Simulation summary

Formula; Space group; Functional; Result
SrZnAsF; P4/nmm; r²SCAN; "Sr RMS displacement per axis at 298 K 0.095 Å; Zn RMS displacement per axis at 298 K 0.107 Å; As RMS displacement per axis at 298 K 0.091 Å; F RMS displacement per axis at 298 K 0.102 Å"
NiAs-type scandium monotelluride; P63/mmc; r2SCAN+rVV10; "Sc RMS displacement per axis at 298 K 0.098 Å; Te RMS displacement per axis at 298 K 0.086 Å"
InAlP2; P-4m2; r²SCAN; "In RMS displacement per axis at 298 K 0.094 Å; Al RMS displacement per axis at 298 K 0.089 Å; P RMS displacement per axis at 298 K 0.086 Å"
MgGa2GeN4; I-42m; r²SCAN; "Mg RMS displacement per axis at 298 K 0.068 Å; Ga RMS displacement per axis at 298 K 0.060 Å; Ge RMS displacement per axis at 298 K 0.055 Å; N RMS displacement per axis at 298 K 0.064 Å"
Ba4As2S; I-42d; r2SCAN+rVV10; "Ba RMS displacement per axis at 298 K 0.115 Å; As RMS displacement per axis at 298 K 0.109 Å; S RMS displacement per axis at 298 K 0.127 Å"
Sr2MnN3; Cmce; r²SCAN; "Sr RMS displacement per axis at 298 K 0.083 Å; Mn RMS displacement per axis at 298 K 0.063 Å; N RMS displacement per axis at 298 K 0.093 Å"
Na3CoO2; P42/mnm; r²SCAN; "Na RMS displacement per axis at 298 K 0.148 Å; Co RMS displacement per axis at 298 K 0.106 Å; O RMS displacement per axis at 298 K 0.115 Å"
Li4Ta3NbO12; R3; r²SCAN; "Li RMS displacement per axis at 298 K 0.120 Å; Ta RMS displacement per axis at 298 K 0.057 Å; Nb RMS displacement per axis at 298 K 0.059 Å; O RMS displacement per axis at 298 K 0.077 Å"
Bi4Se3S3; Pmc21; r2SCAN+rVV10; "Bi RMS displacement per axis at 298 K 0.122 Å; Se RMS displacement per axis at 298 K 0.110 Å; S RMS displacement per axis at 298 K 0.112 Å"
CsNaSe; P4/nmm; r2SCAN+rVV10; "Cs RMS displacement per axis at 298 K 0.157 Å; Na RMS displacement per axis at 298 K 0.144 Å; Se RMS displacement per axis at 298 K 0.131 Å"
InSiTe; R-3m; r2SCAN+rVV10; "In RMS displacement per axis at 298 K 0.128 Å; Si RMS displacement per axis at 298 K 0.109 Å; Te RMS displacement per axis at 298 K 0.127 Å"
niobium(IV) bromide; C2/m; r2SCAN+rVV10; "Nb RMS displacement per axis at 298 K 0.120 Å; Br RMS displacement per axis at 298 K 0.146 Å"
CsTmZnSe3; Cmcm; r2SCAN+rVV10; "Cs RMS displacement per axis at 298 K 0.145 Å; Tm RMS displacement per axis at 298 K 0.098 Å; Zn RMS displacement per axis at 298 K 0.114 Å; Se RMS displacement per axis at 298 K 0.101 Å"
Ba2Mn2O5; Pbam; r2SCAN+U; "Ba RMS displacement per axis at 298 K 0.071 Å; Mn RMS displacement per axis at 298 K 0.060 Å; O RMS displacement per axis at 298 K 0.082 Å"
CaVOS2; C2/m; r²SCAN; "Ca RMS displacement per axis at 298 K 0.094 Å; V RMS displacement per axis at 298 K 0.104 Å; O RMS displacement per axis at 298 K 0.085 Å; S RMS displacement per axis at 298 K 0.087 Å"
MgZnCoF6; P-31c; r2SCAN+U; "Mg RMS displacement per axis at 298 K 0.079 Å; Zn RMS displacement per axis at 298 K 0.084 Å; Co RMS displacement per axis at 298 K 0.082 Å; F RMS displacement per axis at 298 K 0.095 Å"
CeTi2O6; C2/c; r²SCAN; "Ce RMS displacement per axis at 298 K 0.076 Å; Ti RMS displacement per axis at 298 K 0.073 Å; O RMS displacement per axis at 298 K 0.083 Å"
ErAsTe; Pnma; r²SCAN; "Er RMS displacement per axis at 298 K 0.080 Å; As RMS displacement per axis at 298 K 0.083 Å; Te RMS displacement per axis at 298 K 0.079 Å"
Mg2Rh3O8; C2/m; r²SCAN; "Mg RMS displacement per axis at 298 K 0.082 Å; Rh RMS displacement per axis at 298 K 0.064 Å; O RMS displacement per axis at 298 K 0.080 Å"
Ti2GaC MAX phase; -; r²SCAN; "Ti RMS displacement per axis at 298 K 0.055 Å; Ga RMS displacement per axis at 298 K 0.092 Å; C RMS displacement per axis at 298 K 0.062 Å"
argentic oxide; P21/c; r²SCAN; "Ag RMS displacement per axis at 298 K 0.113 Å; O RMS displacement per axis at 298 K 0.109 Å"
cubic perovskite BaNbO3; Pm-3m; r²SCAN; "Ba RMS displacement per axis at 298 K 0.075 Å; Nb RMS displacement per axis at 298 K 0.051 Å; O RMS displacement per axis at 298 K 0.074 Å"
ScCoC2; P4/nmm; r²SCAN; "Sc RMS displacement per axis at 298 K 0.062 Å; Co RMS displacement per axis at 298 K 0.058 Å; C RMS displacement per axis at 298 K 0.066 Å"
Na2HfSi2O7; P-1; r²SCAN; "Na RMS displacement per axis at 298 K 0.129 Å; Hf RMS displacement per axis at 298 K 0.064 Å; Si RMS displacement per axis at 298 K 0.066 Å; O RMS displacement per axis at 298 K 0.094 Å"